Computed values

Crystal; Case; Method; Result
ZnEt2 adsorbed on fluorinated monoclinic ZrO2(001), with 7.5 bridging F per nm²; coverage 0.93 per nm², intact; r2SCAN+rVV10; "shortest bond from adsorbate C to surface Zr 2.72 Å; shortest bond from adsorbate Zn to surface O 2.08 Å; largest change in Zn-C bond length on adsorption 0.084 Å"
ZnEt2 adsorbed on bare ZrN(100); coverage 0.73 per nm², intact; r2SCAN+rVV10; "shortest bond from adsorbate C to surface Zr 2.86 Å; shortest bond from adsorbate H to surface Zr 2.34 Å; shortest bond from adsorbate Zn to surface N 2.02 Å; largest change in Zn-C bond length on adsorption 0.094 Å; largest change in C-H bond length on adsorption 0.014 Å"